[mBEEF] Ag₂AuTlTiSe₄ (P4̄2m, #111): average electron effective mass = 0.99 m_0
[DFT-r2SCAN] Y₂ZnGeO₆ (R3, #146) (remark: without LO-TO splitting): highest-frequency Γ mode without LO–TO splitting = 691 cm^-1
[DFT-PBEsol] Na₃Ba₂CaP₂Bi (Amm2, #38): formation energy per atom = -0.76 eV per atom
[DFT-HSE06] Cd₂HgSnS₄ (Pmm2, #25), with the lattice vectors of Cd₂HgZnS₄ (remark: without LO-TO splitting): highest-frequency Γ mode without LO–TO splitting = 334 cm^-1
[DFT-r2SCAN] Rb₃CdH₅ (I4/mcm, #140): hole effective mass (harmonic mean over directions) = 1.244 m_0
[r2SCAN+D3(BJ)-ATM] LaP2O4I (P4/mmm): formation energy per atom = -1.53 eV per atom
[DFT (LDA)] SrMgPCl (P3m1): calculated band gap Eg = 1.97 eV
[HSE12s] AgCu (Pm3̄m, #221): density of states N(E) averaged over approximately EF ± 0.2 eV = 0.251 states/eV per atom
[LDA (VWN)] ZrNi₂Si₂ (I4/mmm, #139), ε_[001] = +1.5%, uniaxial: density of states N(E) averaged over approximately EF ± 0.2 eV = 0.617 states/eV per atom
[DFT-PBEsol] GaAlS₂ (Pnma, #62): lowest optical phonon frequency at Γ (imaginary shown as negative) = 42.51 cm^-1, direction-averaged optical dielectric constant = 8.979, Tr(κL)/3 at 300 K = 2.302 W m-1 K-1, mean κ_lat of the monoisotopic crystal at T = 300 K = 2.313 W m-1 K-1, direction-averaged n(0) = 2.996
[DFT-r2SCAN] AlP₂ (P6/mmm, #191): D_calc = 3.160 g/cc, mean distance to the closest neighbouring atom = 2.513 Å, a-axis length = 4.053 Å, lattice constant c = 3.286 Å, mean distance between the phosphorus site and the 3 closest atoms = 2.340 Å
[DFT-r2SCAN] Sn₄SSe₂Te (P2/m, #10): atomic volume = 27.8 Å³/atom
[DFT-PBEsol] LaNi₄Ge (Cmmm, #65): longitudinal acoustic velocity (polycrystalline average) = 5.089 km s⁻¹, transverse acoustic velocity vT in polycrystalline form = 2.555 km s⁻¹, Debye temperature from elastic constants = 351.9 K
[optB88-vdW] ScAgSn (P6̄m2, #187): density of states N(E) averaged over approximately EF ± 0.2 eV = 0.586 states/eV per atom, mean magnitude of the group velocity on the Fermi surface = 4.388 10⁵ m/s
[DFT-PBEsol] Ta₂MoAsP₂ (Amm2, #38): longitudinal acoustic velocity (polycrystalline average) = 5.986 km s⁻¹, transverse acoustic velocity vT in polycrystalline form = 3.465 km s⁻¹, Debye temperature from elastic constants = 458.8 K
[DFT (LDA)] Ir2CuZn (P4mm), -1.5% uniaxial strain along [100]: density of states N(E) averaged over approximately EF ± 0.2 eV = 0.696 states/eV per atom, mean magnitude of the group velocity on the Fermi surface = 3.779 10⁵ m/s, strain energy per atom = 2.526 meV/atom, uniaxial stress (tension positive) = -4.395 GPa
[DFT-r2SCAN] LiNiH₃ (Pm3̄m, #221): density of states N(E) averaged over approximately EF ± 0.2 eV = 0.140 states/eV per atom
[PBEsol+DMFT] MnZnTe₂ (P4̄m2, #115): maximum dynamically screened moment of a d shell in the paramagnetic state = 4.720 μ_B, instantaneous d-shell moment (maximum over sites) = 4.750 μ_B
[OFR2] Y₄As₃Sb (Cmmm, #65): density of states N(E) averaged over approximately EF ± 0.2 eV = 0.103 states/eV per atom
[DFT-r2SCAN] Ag2CdVTe4 (I-42m), -1.5% uniaxial strain along [001], other dimensions held: lowest optical phonon frequency at Γ (imaginary shown as negative) = 30.51 cm^-1
[DFT-PBEsol] delta-titanium(III) nitride, +1% isotropic strain within the (001) plane: basal-plane ρλ = 6.075 10⁻¹⁶ Ω m², c-axis resistivity–mean free path product = 5.935 10⁻¹⁶ Ω m², strain energy per atom = 4.160 meV/atom, half-trace of the in-plane stress tensor (compression negative) = 6.908 GPa
[r2SCAN+rVV10] MnAl₅ (Amm2, #38): atomic volume = 14.0 Å³/atom
[PET-OMat-S (machine-learned potential)] MoZn₈ (I4/mmm, #139): C11 = 148.5 GPa, C12 = 65.37 GPa, C13 = 74.80 GPa, C33 = 128.9 GPa, C44 = 47.26 GPa
[DFT-PBEsol] LaCoAs (I41md), on the lattice of LaRhAs: lowest optical phonon frequency at Γ (imaginary shown as negative) = 60.05 cm^-1